## Pbcn ZrO2 (101) slab in vacuum (5 cation layers), bare slab, Miller indices for a 5.0 × 5.6 × 5.2 Å cell
r2SCAN on r2SCAN+rVV10 geometries results
remark: not checked against measurements; the Pbcn crystal isn't quite a minimum; it may have no barrier to the lower form; only metastable
surface energy per unit area (mean of both faces): 1.58 J/m2
magnitude of the vacuum-level step across the film: 0.38 eV

## vacuum-separated HfO2 (112) slab containing 8 cation planes and constructed from the tetragonal structure (space group P42/nmc), indices based on a 3.6 × 3.6 × 5.2 Å unit cell, F substituted for 3 O per 36 Å² on each face, 2 F per O removed
r2SCAN on r2SCAN+rVV10 geometries results
remark: not checked against measurements; it may have no barrier to the lower form; only metastable
surface energy per unit area (mean of both faces, relative to the crystal and free HF and H2O at 0 K): -1.14 J/m2
energy above the monoclinic bulk (space group P21/c), with HF and H2O referenced to the free molecules at 0 K: -174.5 meV per cation
magnitude of the vacuum-level step across the film: 0.05 eV

## freestanding (100)-oriented Hf0.5Zr0.5O2 thin film 6 cation layers thick, cut from the ferroelectric orthorhombic Pca2_1 phase, polarization along the c axis, alternating Hf/Zr layers, coverage of 2 H2O per 26 Å² on each surface
one-shot HSE06 on r2SCAN+rVV10 orbitals and geometries results
remark: the same calculation in r2SCAN+rVV10 missed its lab check
surface energy per unit area (mean of both faces, relative to the crystal and free H2O at 0 K): 0.01 J/m2

## free-standing (01-11) film of 6 cation layers cut from hexagonal (P-3m1) La2O3, indexed using lattice parameters 3.9, 3.9 and 6.1 Å, applied biaxial strain of +2%, nothing adsorbed
HSE06 on r2SCAN+rVV10 geometries results
remark: not checked against measurements
surface energy per unit area (mean of both faces, relative to the equally strained crystal): 0.71 J/m2
energy relative to the bulk hexagonal (P-3m1) phase without strain: 216.7 meV per cation
energy of the equally strained crystal that it was cut from relative to the bulk hexagonal (P-3m1) phase without strain: 6.3 meV per cation
magnitude of the vacuum-level step across the film: 0.00 eV

## a free-standing (001) film of 3 cation layers cut from θ (C2/m) Al2O3, indexed on a 11.8 × 2.9 × 5.6 Å cell, bare
PBEsol on r2SCAN+rVV10 geometries results
remark: not checked against measurements; it may have no barrier to the lower form; only metastable
surface energy per unit area (mean of both faces): 1.94 J/m2
E_rel (ref. bulk α corundum, R-3c): 785.3 meV per cation
magnitude of the vacuum-level step across the film: 0.59 eV

## Pt [Fm-3m, cubic], (301)-oriented surface, stepped surface with (100) terraces, unreconstructed
LDA on rescaled PBEsol geometries results
remark: not checked against measurements
surface energy per unit area: 2.50 J/m2
expt.: Pt (Fm-3m): mean surface energy = 2.28 J/m² (at the melting point)

## free-standing rutile (P42/mnm) TiO2(001) slab with 10 cation layers, 2×2 in-plane cell, uptake of 8 HF per face per 84 Å²
one-shot HSE06 on r2SCAN+rVV10 orbitals and geometries results
remark: not checked against measurements
surface energy per unit area (mean of both faces, relative to the crystal and free HF at 0 K): -0.94 J/m2
binding energy per adsorbed HF relative to the pristine film (negative for favorable binding): -1.480 eV

## 8-cation-layer free-standing (001) slab of α-PbO2-structured GeO2 (Pbcn), bare slab, Miller indices for a 4.3 × 5.3 × 4.8 Å cell
r2SCAN on r2SCAN+rVV10 geometries results
remark: not checked against measurements
surface energy per unit area (mean of both faces): 1.42 J/m2
formation energy from the bulk rutile polymorph (P42/mnm): 363.1 meV per cation

## TiN [Fm-3m], (223) surface, unreconstructed, vicinal to Ti-ended (111), lowest-energy edge termination in PBEsol at midway chemical potentials, whose least coordinated atom is N with 3 neighbours, with 1.3 more N atoms per period than the crystal and its terraces would have
r2SCAN+rVV10 on rescaled PBEsol geometries results
remark: not checked against measurements; a single point with large forces left, so relaxing it would change the energy; run without spin, though a magnetic state lies lower
surface energy per unit area (chemical potentials midway between the pure elements' limits): 3.80 J/m2

## Ni [Fm-3m, cubic], (335)-oriented surface, stepped surface with (111) terraces, unreconstructed
LDA on rescaled PBEsol geometries results
remark: not checked against measurements
surface energy per unit area: 2.81 J/m2
expt.: Ni (Fm-3m): mean surface energy = 1.86 J/m²

## (010)-oriented freestanding β-Ga2O3 (C2/m) film 10 cation layers thick, indexed using lattice parameters 12.2, 3.0 and 5.8 Å, applied biaxial strain of -2%, nothing adsorbed
LDA on r2SCAN+rVV10 geometries results
remark: not checked against measurements
surface energy per unit area (mean of both faces, relative to the equally strained crystal): 1.63 J/m2
energy relative to the bulk β (C2/m) phase without strain: 341.5 meV per cation